| crystal | symmetry | system | theory | remark | result |
|---|---|---|---|---|---|
| tetragonal tungsten disilicide | I4/mmm | free-standing 1.14 nm thick (110) film, 5 monolayers, 300 K, transport along [1-10] | RPBE on rescaled r2SCAN geometries | not checked against measurements | width-normalized ballistic conductance 6.47 G₀/nm; Sharvin conductance per unit area 0.437 ×10¹⁵ S/m²; ballistic conductance per area normalized to the bulk value 3.29; (σ/τ)/(σ/τ)_bulk at equal constant τ 1.81 |
| tetragonal copper dialuminide | I4/mcm | free-standing 1.84 nm thick (110) film, 17-layer slab, Al-terminated on both sides, outermost Al–Al interlayer spacing 1.35 Å before relaxation, ordered N adlayer on the top surface at 4.9 atoms/nm², transport along [1-1-1] at 300 K | RPBE on rescaled r2SCAN geometries | not checked against measurements | width-normalized ballistic conductance 12.8 G₀/nm; Sharvin conductance per unit area 0.528 ×10¹⁵ S/m²; ballistic conductance per area normalized to the bulk value 0.543; (σ/τ)/(σ/τ)_bulk at equal constant τ 0.344; ballistic conductance relative to the clean film along the same crystal direction 0.655 |
| cubic copper | Fm-3m | free-standing 1.24 nm thick (111) film, 6 monolayers, 300 K, transport along [10-1] | RPBE on rescaled r2SCAN geometries | not checked against measurements | Sharvin conductance per width G_Sh/W at a Fermi-level offset of -0.2 eV 18.2 G₀/nm; Sharvin conductance per width G_Sh/W at a Fermi-level offset of -0.1 eV 18.4 G₀/nm; Sharvin conductance per width G_Sh/W at a Fermi-level offset of +0.1 eV 19.1 G₀/nm; Sharvin conductance per width G_Sh/W at a Fermi-level offset of +0.2 eV 19.5 G₀/nm |
| Ag | Fm-3m | free-standing 1.19 nm thick (111) film, 5 atomic layers, 300 K, current along [1-21] | PBEsol on rescaled r2SCAN geometries | not checked against measurements | Sharvin conductance per width G_Sh/W at a Fermi-level offset of -0.2 eV 13.1 G₀/nm; Sharvin conductance per width G_Sh/W at a Fermi-level offset of -0.1 eV 13.1 G₀/nm; Sharvin conductance per width G_Sh/W at a Fermi-level offset of +0.1 eV 13.2 G₀/nm; Sharvin conductance per width G_Sh/W at a Fermi-level offset of +0.2 eV 13.4 G₀/nm |
| hexagonal osmium | P6_3/mmc | free-standing 1.51 nm thick (0001) film, 7 monolayers, 300 K, transport along [11-20] | RPBE on rescaled r2SCAN geometries | not checked against measurements | Sharvin conductance per width G_Sh/W at a Fermi-level offset of -0.2 eV 25.1 G₀/nm; Sharvin conductance per width G_Sh/W at a Fermi-level offset of -0.1 eV 25.4 G₀/nm; Sharvin conductance per width G_Sh/W at a Fermi-level offset of +0.1 eV 27.2 G₀/nm; Sharvin conductance per width G_Sh/W at a Fermi-level offset of +0.2 eV 27.2 G₀/nm |
| cubic rhodium | Fm-3m | free-standing 1.1 nm thick (111) film, 5 atomic layers thick, top surface covered by an ordered fluorine overlayer at 8 atoms nm⁻², T = 300 K, current ∥ [10-1] | DFT-r2SCAN | not checked against measurements | width-normalized ballistic conductance 21.2 G₀/nm; Sharvin conductance per unit area 1.49 ×10¹⁵ S/m²; ballistic conductance per area normalized to the bulk value 0.646; (σ/τ)/(σ/τ)_bulk at equal constant τ 0.461 |
| orthorhombic titanium disilicide | Cmcm | free-standing 0.46 nm thick (110) film, 8 atomic layers, symmetric Si termination, as-cut d_12 = 0.40 Å to the subsurface Si layer, T = 300 K, I ∥ [1-10] | DFT-r2SCAN | not checked against measurements | Sharvin conductance per width G_Sh/W at a Fermi-level offset of -0.2 eV 2.15 G₀/nm; Sharvin conductance per width G_Sh/W at a Fermi-level offset of -0.1 eV 3.19 G₀/nm; Sharvin conductance per width G_Sh/W at a Fermi-level offset of +0.1 eV 4.09 G₀/nm; Sharvin conductance per width G_Sh/W at a Fermi-level offset of +0.2 eV 3.33 G₀/nm |
| IrSi | Pnma | free-standing 1.11 nm thick (100) film, 12 atomic layers, both faces Si-terminated and cut 1.00 Å above the next Ir layer, 300 K, current along [001] | PBEsol on rescaled r2SCAN geometries | not checked against measurements | Sharvin conductance per width G_Sh/W at a Fermi-level offset of -0.2 eV 7.45 G₀/nm; Sharvin conductance per width G_Sh/W at a Fermi-level offset of -0.1 eV 7.57 G₀/nm; Sharvin conductance per width G_Sh/W at a Fermi-level offset of +0.1 eV 9.15 G₀/nm; Sharvin conductance per width G_Sh/W at a Fermi-level offset of +0.2 eV 8.28 G₀/nm |
| TiAl | P4/mmm | free-standing 0.7 nm thick (110) film, indices of the four-atom cell, 5 atomic layers, both faces Al-terminated, 300 K, current along [001] | DFT-r2SCAN | not checked against measurements; magnetic here, unlike the bulk, perhaps spuriously; functionals differ widely on its moments | Sharvin conductance per width G_Sh/W at a Fermi-level offset of -0.2 eV 4.81 G₀/nm; Sharvin conductance per width G_Sh/W at a Fermi-level offset of -0.1 eV 4.59 G₀/nm; Sharvin conductance per width G_Sh/W at a Fermi-level offset of +0.1 eV 4.65 G₀/nm; Sharvin conductance per width G_Sh/W at a Fermi-level offset of +0.2 eV 5.08 G₀/nm |
| tetragonal dimolybdenum nitride | I4_1/amd | free-standing 0.4 nm thick (001) film, 6 atomic layers, 300 K, current along the less conductive in-plane <100> axis | RPBE on rescaled r2SCAN geometries | not checked against measurements | width-normalized ballistic conductance 1.93 G₀/nm; Sharvin conductance per unit area 0.374 ×10¹⁵ S/m²; ballistic conductance per area normalized to the bulk value 0.405; (σ/τ)/(σ/τ)_bulk at equal constant τ 0.241 |
| cubic iridium | Fm-3m | free-standing 0.77 nm thick (100) film, 4 atomic layers thick, top surface covered by an ordered nitrogen overlayer at 6.7 atoms nm⁻², T = 300 K, current ∥ [011] | PBEsol on rescaled r2SCAN geometries | not checked against measurements | Sharvin conductance per width G_Sh/W at a Fermi-level offset of -0.2 eV 14.0 G₀/nm; Sharvin conductance per width G_Sh/W at a Fermi-level offset of -0.1 eV 14.0 G₀/nm; Sharvin conductance per width G_Sh/W at a Fermi-level offset of +0.1 eV 12.0 G₀/nm; Sharvin conductance per width G_Sh/W at a Fermi-level offset of +0.2 eV 13.4 G₀/nm |
| TaN | P-6m2 | free-standing 1.88 nm thick (0001) film, 13 atomic layers, both faces Ta-terminated, 300 K, current along [1-100] | RPBE on rescaled r2SCAN geometries | not checked against measurements; functionals differ widely on its moments | Sharvin conductance per width G_Sh/W at a Fermi-level offset of -0.2 eV 11.4 G₀/nm; Sharvin conductance per width G_Sh/W at a Fermi-level offset of -0.1 eV 10.6 G₀/nm; Sharvin conductance per width G_Sh/W at a Fermi-level offset of +0.1 eV 7.26 G₀/nm; Sharvin conductance per width G_Sh/W at a Fermi-level offset of +0.2 eV 5.67 G₀/nm |